r²SCAN+U run on tristrontium tungstate (space group P1) finished: shear modulus G = 47 GPa, tensile modulus = 121 GPa
DFT (r2SCAN) run on lutetium iodide (space group R-3c) finished: bulk elastic modulus = 18 GPa
r²SCAN+U run on In2ScCu6Lu3O12 (space group C2/m) finished: formation energy = -2.24 eV per atom
the Bethe-Salpeter equation for an X-ray absorption spectrum (on r²SCAN's bands) run on NF7C (space group P21/c) finished: Bethe–Salpeter N 1s photoabsorption cross section at the lowest-energy peak = 24.65 Mb
DFT (PBEsol) run on Zr2B2C (space group P63/mmc) finished: shear modulus G = 207 GPa, tensile modulus = 483 GPa
the RPA on the rivals' mixture (on r²SCAN's orbitals) run on rhenium osmium aluminum germanide (ReOs2Al3Ge2) (space group P4/mmm) finished: energy relative to the competing phase assemblage in the random-phase approximation = -2 meV atom⁻¹
DFT (r2SCAN) run on lanthanum aluminum telluride (La3AlTe6) (space group Cmc21), (021) slab finished: surface energy σ = 0.38 J/m²
rev-vdW-DF2 run on indium zirconium sulfide (InZrS3) (space group P-3m1) finished: formation energy = -1.18 eV per atom
DFT (r2SCAN) run on niobium nitride (Nb4N5) (space group I4/m) finished: Ep,mid/Ep,max of the three principal plasma energies = 0.38, flat-surface absorptance averaged over the solar spectrum = 39 %, luminous transmittance in daylight (10 nm film) = 27 %, Q_LSP (−ε′/ε″) at 633 nm = 0.26, R(633 nm) = 66 %, reflectance difference between polarizations at 633 nm = 3 points
hybrid DFT (HSE06) run on Sr4Sb2Se (space group Pbam) finished: minimum direct CB1–CB2 splitting near the CBM (HSE06, up to 5 eV) = 0.60 eV, HSE06 max(m*_DOS,e, m*_DOS,h) = 1.19 m_e
DFT (r2SCAN) run on zinc blende cadmium selenide (space group F-43m), temperature: 300 finished: lattice thermal conductivity along [001] at 300 K obtained by solving the BTE with r2SCAN force constants = 8.25 W/(m K) [experiment: CdSe (hexagonal, point group 6mm, P63mc): thermal conductivity 6.9 W/(m K) (single crystal, along c, 293 K)]
DFT (r2SCAN) run on Sr2ZrTi(BO3)4 (space group R-3) finished: bulk elastic modulus = 114 GPa